HSE06, of the electrons alone, at long wavelengths gives La2 O7 Sn2 (Fd-3m) a birefringence of 0.000 and a refractive index of 1.993.

r2SCANh, of the electrons alone, at long wavelengths predicts that Ba1 O6 Sr1 Ti2 (P4mm) has a birefringence of 0.086 and a refractive index of 2.262. When Ba0.5Sr0.5TiO3 (alloy, Pm-3m) is measured, the refractive index is 2.37 (film, at 600 nm, 298 K).

r2SCANh, of the electrons alone, at long wavelengths gives ScPaSe4 (R-3m) a birefringence of 0.115 and a refractive index of 3.414.

r2SCAN, of the electrons alone, at long wavelengths gives ZnGa3ON3 (Pmn21) a birefringence of 0.043 and a refractive index of 2.265.

r2SCANh, of the electrons alone, at long wavelengths predicts that Be3N2 (P63/mmc) has a birefringence of 0.160 and a refractive index of 2.096.

r2SCANh, of the electrons alone, at long wavelengths gives Ca7 O19 W4 (C2/m) a birefringence of 0.076 and a refractive index of 2.048.

r2SCAN, of the electrons alone, at long wavelengths gives Ge1 Li2 O4 Zn1 (Pc) a birefringence of 0.030 and a refractive index of 1.759.

r2SCAN, of the electrons alone, at long wavelengths predicts that Sr-åkermanite (Sr2MgSi2O7) (P-421m) has a birefringence of 0.013 and a refractive index of 1.647.

r2SCAN, of the electrons alone, at long wavelengths gives N2 O1 Ti1 Zn2 (Cmc2_1) a birefringence of 0.282 and a refractive index of 2.422.

HSE06, on the structure from r2SCAN+U, of the electrons alone, at long wavelengths gives Sm2MnTiO6 (P21/c) a birefringence of 0.047 and a refractive index of 2.171.

HSEsol, of the electrons alone, at long wavelengths predicts that Ca2 Cd2 Se3 Te1 (C2) has a birefringence of 0.033 and a refractive index of 2.191.

r2SCANh, of the electrons alone, at long wavelengths predicts that 3R-CuGaO2 has a birefringence of 0.282 and a refractive index of 2.241.